DFT results

formula  symmetry  case  method  remark  result
dissociative attachment process e + RhClBr₂ → Br⁻ + RhClBr in the gas phase  -  -  B2GP-PLYP-D3(BJ)//ωB97X-D3(BJ)  not checked against measurements; a ground state's spin is unsure  thermodynamic threshold energy at 0 K -1.21 eV
bixbyite indium oxide  No. 206  Si_{In}–Hᵢ center, charge +2, C1 symmetry, atom: the defect's Si, with 4 O as neighbours  r²SCAN  -  on-site force constant along the stiffest axis (all other atoms fixed) 37.0 eV/Å²; self-force constant along the middle principal axis with the rest of the lattice frozen 34.7 eV/Å²; lowest eigenvalue of the single-atom Hessian (all other atoms frozen) 26.8 eV/Å²
cobalt aluminide  No. 221  freestanding 3.02 nm (111) film, 37 atomic layers, both faces Al-terminated, 300 K, current along [10-1]  r2SCAN on rescaled PBEsol geometries  not checked against measurements  Sharvin conductance per unit width 14.2 G₀/nm; area-specific ballistic conductance G_bal/A 0.366 ×10¹⁵ S/m²; specific ballistic conductance (G/A) divided by its bulk value 0.964; fraction of bulk conductivity at the same constant scattering time 0.699
ruthenium  No. 194  (0001) cleavage, cut between atomic planes 2.13 Å apart  PBEsol on rescaled r2SCAN geometries  not checked against measurements  relaxed work of separation W_sep in the 1×1 surface cell (both surfaces combined) 6.09 J/m²; rigid W_sep (both faces together, unrelaxed) 6.25 J/m²; critical stress σc for rigid cleavage, estimated at the r²SCAN peak-stress opening 42.3 GPa
gas-phase reaction Mo(CO)6 → Mo(CO)5 + CO  -  -  ωB97M(2)//PBE0-D3(BJ)  this method missed its lab check  bond dissociation enthalpy at 298 K 167.1 kJ mol⁻¹
reaction NH* → H* + N* on Ni/Si-terminated NiSi(010) (axes b < a < c)  -  -  r2SCAN+rVV10//rev-vdW-DF2  the same calculation in rev-vdW-DF2 missed its lab check  forward activation barrier from the adsorbed reactant 1.48 eV
reaction 2 Ni(CO)4(g) + 1/2 Si2H6(g) → Ni2Si(s) + 8 CO(g) + 3/2 H2(g)  -  -  optB88-vdW//rev-vdW-DF2  this method missed its lab check, putting depositions too far uphill  electronic reaction energy ΔEr 3.86 eV; Gibbs free energy change at 200 °C for gaseous reactants and products each at 1 bar -0.96 eV; Gibbs free energy change at 300 °C for gaseous reactants and products each at 1 bar -1.88 eV; Gibbs free energy change at 400 °C for gaseous reactants and products each at 1 bar -2.78 eV
wurtzite GaN with B on 8.33% of the cation sites  -  (0001) film at -1% biaxial strain, one quasi-random Ga44B4N48 cell  r2SCAN+rVV10  -  average Bader charge of Ga 1.67 e; average Bader charge of B 2.21 e; average Bader charge of N -1.71 e
Σ3 (111) symmetric tilt grain boundary about the [11̄0] axis in CsCl-type RuAl, with P substituting for Ru  -  3.24 solute atoms per nm²  r²SCAN  -  smallest distance between an phosphorus atom and any ruthenium atom 2.27 Å; smallest distance between an phosphorus atom and any aluminum atom 2.52 Å; Bader partial charge on the P solute -1.24 e; dilation normal to the GB plane relative to the clean GB 0.00 Å
alpha-quartz SiO2  P3221  C on O's site next to interstitial H, in its lowest form at each charge  DD-r2SCAN  not checked against measurements  (+/0) donor level above the valence band 3.08 eV; ∂(ε(+1/0) − E_VBM)/∂P 45 meV/GPa; d[EC − ε(+1/0)]/dP 84 meV/GPa
clean (0001) surface of ruthenium in comparison with amorphous HfO₂ bearing 6.7 OH per square nanometer  -  initial uptake of tetrakis(dimethylamido)hafnium after the inhibitor 1,2,4-triazole (100 Pa; a layer with a one-molecule gap in each cell wherever it stays), precursor at 10 Pa  transition-state theory on r2SCAN+rVV10 (no better than guessing on published processes)  this method missed its lab check on sticking probabilities; first steps on ideal surfaces, not a film's selectivity; one patch of a glass that a learned potential made; the limits are for a further step that takes 1 s or no time; this approach missed its lab check on selectivity; uptake on Ru(0001) is rough  lower limit of log10 of the uptake-rate ratio Ru(0001)/HfO₂ at 150 °C 0.0; log10(uptake rate on Ru(0001) / uptake rate on HfO₂) at 150 °C, upper limit 3.2
cyclopentadienyl adsorbates on iridium (211)  -  1.82 nm² cell  rev-vdW-DF2  not checked against measurements  ΔEf per adsorbate at 0.5 nm^-2 vs. CH₄(g) and H₂(g), mean 3.14 eV; ΔEf per adsorbate at 1.1 nm^-2 vs. CH₄(g) and H₂(g), mean 3.17 eV; ΔEf per adsorbate at 1.6 nm^-2 vs. CH₄(g) and H₂(g), mean 3.32 eV; ΔEf per adsorbate at 2.2 nm^-2 vs. CH₄(g) and H₂(g), mean 3.41 eV; ΔEf per adsorbate at 2.7 nm^-2 vs. CH₄(g) and H₂(g), mean 3.69 eV; ΔEf per adsorbate at 3.3 nm^-2 vs. CH₄(g) and H₂(g), mean 4.01 eV
gas-phase dissociation Rh(Me-amd)(CO) → Rh(CO) + Me-amd  -  Me-amd: N,N'-dimethylacetamidinato  ωB97M-V//ωB97X-D3(BJ)  not checked against measurements  BDE at 0 K 3.02 eV
undercoordinated Si atom with three Si neighbours near the interface of a HfO₂/SiO₂ stack on Si(001)  -  0.6 Å into the Si from interface 4, the lower (001) face of Si against SiO2, total charge 0, reaction: Si-H + H2O → Si-OH + H2  HSE  one path at one site in one model; an end point may not be fully relaxed; more than one step, with one saddle converged; not checked against measurements  saddle-point energy measured from the neutral passivated site and a gas-phase H₂O molecule at infinite separation 2.08 eV
Cl substituting for Si at the coincidence interface of tetragonal MoSi2(110) with Si-terminated 3C-SiC(111)  -  one solute atom per 0.71 nm², matched at 4:9 surface cells, rotated by 0.1°, SiC strained by -2% and -2.3%  r²SCAN  this method missed its lab check; an idealized interface, with no sites tried inside the SiC  Rice-Wang change in cleavage work per impurity atom (negative when embrittling), impurity left on the MoSi₂ side of the cleaved interface -1.71 eV; segregation-induced change in W_sep per unit area (solute staying on the MoSi₂ fracture surface) -0.39 J/m²
gaseous Ta(NtBu)(NH2)3⁺  -  doublet, cation of: triamido(tert-butylimido)tantalum  ωB97X-D3(BJ)  -  minimum Hirshfeld fragment spin population ρs among the NH₂ ligands 0.00; maximum integrated Hirshfeld spin density on one amido group 0.09
zinc-blende SiC (3C, F-43m) with 3.7% Sb substitution on the Si sublattice (1.8×10²¹ dopants/cm³)  -  periodic array of neutral dopants, at the undoped r2SCAN lattice  r²SCAN  the same calculation in HSE06 missed its lab check  SOC-induced change in the optical effective mass (undoped host, rigid-band approximation, same electron concentration) 0.0 %
graphite (0001)  -  one impact of a neutral 5 eV Ar atom, incident at 60° from the normal, on a line that passes 1.74 Å from C at the top and 1.03 Å from C at the top, slab at 0 K  PBEsol molecular dynamics  not checked against measurements; one trajectory, not a mean  number of target bonds broken and not re-formed 0.00
gas-phase dissociative ionization e⁻ + Hdmpd → CH3CCHC(CH2)CH3 + CH3⁺ + 2 e⁻  -  parent molecule: 2,4-dimethyl-1,3-pentadiene  r2SCAN-D4//ωB97X-D3(BJ)  -  thermodynamic threshold energy at 0 K 13.80 eV
β-ZrF4(-111)  -  reaction ZrI* + 3 F* → Zr vacancy + ZrF3I(g) at a top Zr atom (originally bonded to 6 F), 1.80 nm² cell  ωB97M-V//r2SCAN+rVV10  not checked against measurements  E_des of the etch product 2.63 eV
the aqueous cleavage of the Ge-N bond of Ge(OH)3-NHGe(OH)3 (a cluster model of the oxidised surface of a nitride of Ge) by acid hydrolysis with H3O⁺  -  3 further explicit waters, etchant at 1 mol/L, associative path  B3LYP-D4/C-PCM  this method missed its lab check; a lower path may exist  ΔG at 25 °C from the lower to the upper of the two points defining the ωB97M-V barrier 35.2 kJ mol⁻¹
diamond cubic silicon  -  Ga_{Si}–Ga_{Si} center, charge -1, spin 1/2, about D3d symmetry, nucleus: Si with 4 Si at 2.35 to 2.36 Å, 5.87 Å from the atom with the most spin, mean of 6 alike  PBEsol on HSE06 geometries  the isotropic part lacks core polarization  isotropic HFCC of ²⁹Si -7.51 MHz; b(²⁹Si) (A∥ = a + 2b) -1.63 MHz
an isolated pair of neutral Al and Sr atoms  -  lowest electronic state found, spin-unrestricted  scalar-relativistic CCSD(T)  unlike r2SCAN's  net number of unpaired electrons at 0.35 Å 1; net number of unpaired electrons at 0.8 Å 1; net number of unpaired electrons at 1.8 Å 3; net number of unpaired electrons at 2.8 Å 1
1,3-dimethylimidazol-2-ylidene adsorbed on amorphous Al2O3 with 7.2 OH per nm²  -  coverage 0.90 per nm², intact  HSE06-D3//r2SCAN+rVV10  not checked against measurements; one small patch, and a learned potential made the glass; the surface is metastable, as it has a lower form  adsorption energy, negative when adsorption is favourable -1.89 eV
gas-phase dissociative electron attachment e⁻ + SnHEt → SnH + C2H5⁻  -  -  PBE0-D3(BJ)//ωB97X-D3(BJ)  not checked against measurements  thermodynamic threshold energy at 0 K 2.43 eV
Al-terminated θ-CuAl2(110) / 4 atomic planes of hcp Ti(0001) / Al-terminated θ-CuAl2(110) junction  -  listed from the bottom up, matched at 1:3:1 surface cells, strained by up to 3.7%, close-packed rows parallel  r2SCAN + Landauer transport  this method missed its lab check on sharp joins of pure metals; an idealized interface; may not be converged  RA of the spin-up channel alone 13.4 fΩ m²; specific resistance for spin-down electrons 11.3 fΩ m²
dissociation of cyclo[C(CC)CCH(O)CCHCH]* into cyclo[CCCH(O)CCHCH]* and C2* on Mo(111)  -  -  r2SCAN+rVV10//rev-vdW-DF2  not checked against measurements  ΔE_rxn (species adsorbed separately) 0.01 eV
amorphous In-Ga-Zn oxide (In:Ga:Zn = 5:1:6)  -  O atom (bonded to 2 In and 2 Zn; 2.43 Å from the defect) at an O vacancy (charge +2; the missing O was bonded to 2 In and 2 Zn; nearest metals In at 2.2 Å, Zn at 2.2 Å, Zn at 2.2 Å, In at 2.3 Å and Zn at 3.6 Å)  LAK on r2SCAN geometries  such values missed their lab check; a learned potential made the glass; includes a lasting rearrangement of the glass; the sign means little, as η is near 1  ¹⁷O quadrupolar coupling constant C_Q 2.18 MHz
amorphous In-Ga oxide (In:Ga = 1:2)  -  O atom (bonded to 2 In and 2 Ga at 2.00 to 2.20 Å), defect-free, quenched sample 1  r²SCAN  such values missed their lab check; a learned potential made the glass  ¹⁷O quadrupolar coupling constant C_Q -1.79 MHz; electric field gradient asymmetry parameter 0.67
[Si(C₂H₃O₂)(OH)₃](aq) + C₂H₄O₂(aq) = [Si(C₂H₃O₂)₂(OH)₂](aq) + H₂O  -  ligand, in any protonation state: acetate  r2SCAN-D4/SMD//B3LYP-D4 with no outer waters  not checked against measurements, and ωB97M-V/SMD's mean absolute error on binding constants is 8.1 log units  decimal logarithm of the equilibrium constant K at 25 °C -5.1
gaseous Co(MeCp)(CO)⁺  -  quartet, cation of: carbonyl(methylcyclopentadienyl)cobalt  PBE0-D3(BJ)//ωB97X-D3(BJ)  the doublet is spin-contaminated, so the true gap may differ much; a ground state's spin is unsure  doublet–quartet electronic energy gap (ED − EQ) 0.13 eV
gas-phase reaction Y(iPr)Cl2 → YCl2 + iPr  -  -  ωB97M(2)//PBE0-D3(BJ)  not checked against measurements  bond dissociation enthalpy at 298 K 252.8 kJ mol⁻¹